Simulation summary

crystal	symmetry	system	theory	remark	result	experiment
CeCu2Sn2	I4/mmm	-	DFT-HSE06	-	density of states within about 0.2 eV of the Fermi level 0.255 states/eV per atom; spin polarisation near the Fermi level -1.32 %; largest spin moment on one atom 1.007 μB	-
α-WCl$_6$	-	+6.75% shear strain between [1-100] and [11-20]	MACE-MPA-0+D3(BJ) (machine-learned potential)	-	energy relative to the unstrained cell 3.408 meV/atom; shear stress 0.550 GPa	-
AuFe	R$\bar{3}$m	spins alternating (11-20) planes	DFT-PBEsol	-	net magnetic moment 0.0 μB per atom	-
Ga$_4$In$_2$AsPSb$_4$	Cm	-	SCAN+rVV10	-	density of states within about 0.4 eV of the Fermi level 0.091 states/eV per atom	-
AlIn$_6$P$_7$	R3m	-	PET-OMAD-S (machine-learned potential)	-	elastic constant C44 27.59 GPa; Poisson's ratio (Hill average) 0.294; Vickers hardness (empirical estimate) 4.798 GPa; longitudinal speed of sound in a polycrystal 4.924 km/s; transverse speed of sound in a polycrystal 2.661 km/s; elastic Debye temperature 303.8 K	-
Ni$_4$Mn$_2$SiGe	P4/mmm	-	DFT-PBEsol	without LO-TO splitting	highest zone-center phonon frequency 330 cm⁻¹	-
Cu$_3$Co$_2$	R$\bar{3}$m	-	r²SCAN+rVV10	-	net magnetic moment 0.7 μB per atom	-
CsNa2As	R-3m	-	DFT-r2SCAN	-	formation energy -0.5 eV per atom	-
ZrTi$_4$Se$_{10}$	P$\bar{3}$m1	+0.75% shear strain between [1-100] and [11-20]	rev-vdW-DF2	-	density of states within about 0.4 eV of the Fermi level 0.380 states/eV per atom; energy relative to the unstrained cell 0.172 meV/atom; shear stress 0.341 GPa	-
IrCu$_2$Mn$_3$Si$_6$	C2/m	-	r²SCAN+rVV10	-	volume 11 Å³ per atom	-
Pt$_9$Fe$_2$Mn	P4/mmm	-	DFT-PBEsol	not the ground state; without LO-TO splitting	highest zone-center phonon frequency 216 cm⁻¹	-
FeWV$_6$	Amm2	-	SG4	-	density of states within about 0.2 eV of the Fermi level 1.100 states/eV per atom	-
TiLiNaTeO$_6$	R3	-	DFT-r2SCAN	doubtful	mean electron effective mass 1.19 electron masses	-
HfZrSTeSe2	Pm	-	DFT (LDA)	-	density of states within about 0.2 eV of the Fermi level 0.107 states/eV per atom	-
HgCd$_4$S$_4$Te	Cm	-	DFT-HSE06	-	computed band gap 1.0 eV	-
AlCuS$_2$	P4$_2$/m	-	DD-r²SCANH	-	computed smallest direct gap 5.322 eV	AlCuS2 (chalcopyrite, I-42d): band gap = 3.5 eV (direct)
C$_{20}$H$_{20}$AsF$_6$O$_4$S$_{12}$	P$\bar{1}$	at 3 GPa	PBEsol+D3	-	computed band gap 0.0 eV	-
In$_4$NaI$_5$	R$\bar{3}$m	+3.6% biaxial strain in the (0001) plane, other dimensions held	PBE0	-	computed smallest direct gap 2.936 eV	-
CuBSSe	Cc	+0.8% biaxial strain in the (100) plane	DFT-PBEsol	-	mean electron effective mass 0.43 electron masses	-
FeCrSr$_4$O$_6$	C2/m	-	DFT-r2SCAN	-	largest spin moment on one atom 3.499 μB	-
WK$_4$O$_5$	I4	+2% biaxial strain in the (110) plane, other dimensions held	PBEsol+D3(BJ)-ATM	-	mean electron effective mass 0.73 electron masses	-
Rb4Te3Se	Pm	-	GLLB-SC	-	hole mass (harmonic mean over directions) 0.820 m_e	-
BeO	P4$_2$/mnm	-3% uniaxial strain along [100], other dimensions held	r²SCAN-L	-	hole mass (harmonic mean over directions) 3.773 m_e; energy relative to the unstrained cell 7.481 meV/atom; uniaxial stress, positive in tension -10.37 GPa	-
HgCd2SSe2	Cm	-	PET-OMat-S+D3(BJ) (machine-learned potential)	-	shear modulus (Hill average) 14.21 GPa; Young's modulus (Hill average) 39.05 GPa; Poisson's ratio (Hill average) 0.374; longitudinal speed of sound in a polycrystal 3.392 km/s; transverse speed of sound in a polycrystal 1.521 km/s; elastic Debye temperature 168.8 K	-